Formula & System & Theory & Remark & Result \\
\hline
diamond (C) & substitutional Pd impurity (Pd_C), charge -2, spin 1, about C3v symmetry, nucleus: C with 4 C at 1.54 to 1.57 Å, 2.91 Å from the atom with the most spin, mean of 6 alike & r2SCAN on HSE06 geometries & in a test radical the isotropic part was over 25% off the all-electron value & isotropic ¹³C hyperfine coupling constant 6.90 MHz; anisotropic ¹³C HFC A_aniso (A∥ = A_iso + 2A_aniso) 0.61 MHz \\
amorphous In-Ga-Zn-O (In:Ga:Zn = 2:1:3) & O atom (neighbours Zn at 1.96 Å (which has 4 O), In at 2.07 Å (5 O), In at 2.16 Å (5 O), In at 2.37 Å (6 O)), quenched, defect-free, sample ID 6, 1 eV broadening applied, energy calibrant: measured ZnO peak & r2SCAN with a full core hole & such values missed their lab check; a learned potential made the glass & E_onset (O K-edge, σ = 0.25 Mb) 531.36 eV; spectral centroid Ec of the oxygen K-edge absorption in the range 528 to 548 eV 538.42 eV; O K-edge XAS peak position (1st of 4 peaks) 532.9 eV; hν at the 2nd of 4 O K-edge absorption maxima 535.2 eV; position of the 3rd of 4 oxygen K-edge X-ray absorption peaks 538.2 eV; oxygen K-edge absorption peak energy (4th of 4 peaks) 544.5 eV \\
amorphous HfO2 on an amorphous InGaZnO4 substrate & O atom (bonded to 1 Ga at 1.86 Å and 2 Hf at 2.02 to 2.13 Å; 0.7 Å into the amorphous HfO2 from the interface) in a stack & HSE06 ΔSCF & atoms' shifts narrowly missed their lab check; one small model of the interface & O 1s CLS vs. mean BE inside a-HfO2 1.08 eV \\
a shorted capacitor of polar (Pca21) ZrO2 (001) between Ti-ended TiN(111) electrodes & 8 cation planes thick, rock-salt TiN strained to fit the film, abrupt single-domain model, polarization counted from cubic fluorite, with 1/2 F added for each outermost cation at its top interface, polarized toward the top interface, at the interface that the polarization points toward & r2SCAN+rVV10 & not checked against measurements & interlayer spacing between the last cation layer of the film and the first electrode layer 2.70 Å; out-of-plane buckling of the electrode's atomic layer adjacent to the film 0.16 Å; areal charge density σ of the nearer electrode half from Bader analysis 6.07 e/nm²; mean Bader charge on the outermost fluorine atoms of the film -0.82 e; mean Bader charge on the outermost oxygen atoms of the film -1.37 e; maximum vertical offset Δz of the film's F from its outermost cations (positive toward the electrode) 0.71 Å \\